Simulation summary

A surface Pt atom (bonded to 9 Pt, and to Si of the adsorbate; 0.1 Å above the adsorbate-free surface's top heavy atom; one of 2 alike) beside reacted SiH3(NiPr2) (split into C6H14NSi (on Pt) and 3 × H (on Pt)) on adsorbate-free Pt (111) facet (coverage 0.94 × 10¹⁴ cm⁻²) was studied in r2SCAN on r2SCAN+rVV10 geometries (remark: other products may be lower), where its Bader charge of Pt (ground state) equals -0.47 e, its Bader charge of Pt (with the core hole, counting its charge) equals -0.33 e and its range of the initial-state Pt 4f7/2 shifts over the like atoms (highest less lowest) equals 0.12 eV.

Within RPBE//rev-vdW-DF2, the elementary step CH₃CH(CH₃)OH* → CH₃CH(CH₂)OH* + H* on CO-covered Ru(0001) with 9.8 preadsorbed CO per nm² (1.02 nm² surface supercell) (remark: the reactant is unbound in this method, so this means little) is found to have an activation barrier from the adsorbed reactant of 1.43 eV.

A loss peak (mostly the N-H stretch of hydrogen-bonded NH2 bonded to Hf and Si; the lower in wavenumber of 2 such) in the infrared difference spectrum (after less before, reacting groups only, field normal to the surface, 20 cm-1 line width) of the step N-H* + N-Hf(NH2)3* → (N)2Hf(NH2)2* + NH3 (earlier: HfCl4 binds at N-H and loses Cl as HCl, then NH3 replaces the grafted group's Cl with NH2, releasing HCl (three times)) on β-Si₃N₄(0001) (NH₂: 6.0 nm⁻², NH: 6.0 nm⁻²) (1.5 nm² supercell) was studied in r2SCAN+rVV10 (remark: not checked against measurements; the product may have lower forms), where its infrared intensity lost (per cell, as that of one line of the same height) equals 16 km/mol.

Ag_Hf in Hf1 O4 Zr1 (space group No. 7) (polar orthorhombic phase, Hf and Zr in alternate (001) planes, charge +1, spin 1, about C1 symmetry, nucleus: Zr with 7 O at 2.02 to 2.26 Å, 4.37 Å from the atom with the most spin) was studied in r2SCAN on HSE06 geometries (remark: not checked against measurements; a lower, rearranged state exists), where its quadrupole coupling eQVzz/h of ⁹¹Zr equals -37.1 MHz.

Within one-shot HSE06 on r2SCAN+rVV10 orbitals and geometries, a free-standing (010) film of 6 cation layers cut from polar orthorhombic (Pca21) HfO2 (polar axis c, 2×1 cell, bare, doped with 2 Gd for Hf and 1 O vacancy per 53 Å² cell, dopants in the outermost cation layer at the face with the higher vacuum level before doping) (remark: not checked against measurements) is found to have a solution energy (taking up bixbyite Gd2O3 and giving off monoclinic HfO2) of -0.099 eV per Gd.

Ru_Al in wurtzite AlN (space group No. 186) (q = -2, spin state 2S = 3) was studied in r2SCAN, where its on-site force constant of Ru (softest direction) equals 7.3 eV/Å², its on-site force constant of Ru (intermediate direction) equals 7.3 eV/Å² and its on-site force constant of Ru (stiffest direction) equals 12.3 eV/Å².

Within LAK on r2SCAN geometries, an O atom (bonded to 1 In and 3 Zn; 2.93 Å from the defect) at an O vacancy with one H 2.9 Å away (charge -1; as H on metal; the missing O was bonded to 1 In and 3 Zn; the metals nearest to the vacant site are Zn at 1.5 Å, Zn at 1.6 Å, Zn at 1.9 Å, In at 2.7 Å and In at 2.9 Å) in amorphous In-Zn mixed oxide with a molar In-to-Zn ratio of 1:2 (remark: such values missed their lab check; a learned potential made the glass; metals trap two of the electrons, and in HSE06 such forms are almost never as stable as charge +1) is found to have a quadrupole coupling C_Q of ¹⁷O of 1.19 MHz.

Within r2SCAN, the Va_O–Ca_La complex in rhombohedral LaAlO₃ (defect charge of +1) is found to have a Bader charge of O (one atom 4.0 Å from the defect's centre) of -1.56 e and a Bader charge of O (mean over 2 atoms 4.2 Å from the defect's centre) of -1.58 e.

The etch step (*NH)(*O)SiF2 + HF(g) + H2O(g) → (*O)SiF3···*NH2 + H2O(g) (HF adding across the Si-N back bond, with H2O as the proton's relay; once the site has reacted with 1 HF) on amorphous Si₂N₂O terminated with 1.7 NH₂, 3.4 OH and 3.4 NH groups per nm² (Si site with initial bond lengths Si–F 1.58 and 1.60 Å, Si–O 1.62 Å, Si–N 1.68 Å, 1.18 nm² cell) was studied in r2SCAN+rVV10 (remark: this method missed its lab check on barriers; a higher saddle may lie on the way; a lower path may exist; its edge-sharing tetrahedra may be unusually reactive; one patch of a glass that a learned potential made; one site of one small amorphous model; the surface is metastable, as it has a lower form), where its activation barrier (from the adsorbed state) equals 1.62 eV.

Mg_B in hexagonal BN (net magnetization 2 μB (q = +1), 1 μB (q = 0)) was studied in DD-r2SCAN + one-dimensional multiphonon theory with HSE06 coupling (remark: it has rearranged away from the named sites; from an extrapolated curve; such values missed their lab check badly, and real capture can be far faster), where its direct multiphonon capture cross-section at 300 K (hole capture at charge 0) equals 4.8e-17 cm².

an excess fluorine atom in a-W₃₆Si₁₄N₅₀ (in one cell, at the highest saddle of the easiest endless path, with nearby atoms Si 1.76, W 2.05, N 2.25 Å away, without zero-point energy) was studied in RPBE on rescaled r2SCAN geometries (remark: not checked against measurements; the glass itself settled at a site, which makes this unsure; a most stable site has a host atom moved to another place, and a lower one may have been missed; for H in metallic glasses such barriers are mostly above the measured ones; a learned potential made the glass), where its activation energy of diffusion equals 4.01 eV.

Within rev-vdW-DF2, interstitial Mo inside the layer in free-standing monolayer 2H-WS2 (remark: the same atoms are lower as another defect; such values missed their lab check) is found to have a transition level above valence band (+1/0) of 0.02 eV, a transition level below conduction band (+1/0) of 1.85 eV, a transition level relative to the vacuum level (+1/0) of -5.91 eV, a transition level above valence band (0/-1) of 2.06 eV, a transition level below conduction band (0/-1) of -0.19 eV and a transition level relative to the vacuum level (0/-1) of -3.87 eV.